Formula  Case  Method  Remark  Result
Ge–Si bond oxidation by aqueous H2O2/HF in the Ge(OH)3-SiH3 cluster model of SiGe  extra explicit H2O: 3, etchant: 1 M and preassociated, oxidation: multistep  ωB97M-V/SMD//B3LYP-D4  this method missed its lab check  electronic energy change on forming the reactant complex from the isolated reactants -39.6 kJ mol⁻¹; electronic energy of TS1 (Si–F bond formation and 2 H transfers) relative to the separated reactants -5.8 kJ mol⁻¹; electronic energy of the first intermediate relative to the separated reactants (with the bond whole) -44.4 kJ/mol; electronic energy of the second intermediate relative to the separated reactants (with the bond broken and nothing in its place) -62.6 kJ/mol; relative electronic energy of TS3 (transfer of 2 H, separated reactants = 0) -59.0 kJ mol⁻¹; electronic energy of the third intermediate relative to the separated reactants (with the bond broken and nothing in its place) -97.6 kJ/mol
wet H3PO4 + H3O⁺ etching of the Si–O bond in Si(OH)2–O of the cyclic strained-SiO2 model Si(OH)2O(SiH2O), aqueous  extra explicit H2O: 3, etchant: 1 mol/L, preassociated, mechanism: associative  ωB97M-V/SMD//B3LYP-D4  this method missed its lab check  electronic energy change on forming the reactant complex from the isolated reactants -48.3 kJ mol⁻¹; electronic energy of the Si–O bond-forming first transition state with respect to the separated reactants -44.0 kJ mol⁻¹; ΔE_elec of the intermediate (adduct) vs. separated reactants -74.0 kJ mol⁻¹; E_elec(TS2, Si–O breaking and H transfer) − E_elec(separated reactants) -51.2 kJ mol⁻¹; electronic energy change from the isolated reactants to the product complex -139.4 kJ mol⁻¹
Al–N bond cleavage in Al(NH2)2(NH3)-NHAl(NH2)2(NH3) (a cluster model of AlN) by HF in aqueous solution  3 additional explicit water molecules, 1 M etchant, pathway in which the metal first binds the incoming group  ωB97M-V/SMD//B3LYP-D4  this method missed its lab check; includes the metal's uptake of water; the metal may hold too few waters; forms with a further bridge, which can be much lower, were left out  electronic energy change on forming the reactant complex from the isolated reactants -364.8 kJ mol⁻¹; electronic energy of the Al–F bond-forming first transition state with respect to the separated reactants -319.5 kJ mol⁻¹; electronic energy of the uncleaved intermediate with a new non-water group attached to the metal, relative to the sum of the isolated reactant energies -358.9 kJ mol⁻¹; second-step (Al–N bond scission) transition-state electronic energy relative to the reactants at infinite separation -314.0 kJ mol⁻¹; electronic energy change from the isolated reactants to the product complex -370.6 kJ mol⁻¹
cleavage of the Si–N bond in the silicon nitride model cluster Si(NH2)(OH)2-NHSiH3 by aqueous HF2⁻ in the presence of NH4⁺  extra explicit H2O: 3, etchant: 1 mol/L, preassociated, mechanism: associative  ωB97M-V/SMD//B3LYP-D4  this method missed its lab check  electronic energy change on forming the reactant complex from the isolated reactants -73.6 kJ mol⁻¹; electronic energy of the Si–F bond-forming first transition state with respect to the separated reactants -46.7 kJ mol⁻¹; ΔE_elec of the first intermediate (adduct) vs. separated reactants -114.1 kJ mol⁻¹; second-step (H transfer) transition-state electronic energy relative to the reactants at infinite separation -54.6 kJ mol⁻¹; INT2 (adduct) electronic energy relative to infinitely separated reactants -85.0 kJ mol⁻¹; electronic energy of the third transition state (hydrogen transfer) with respect to the separated reactants -62.6 kJ mol⁻¹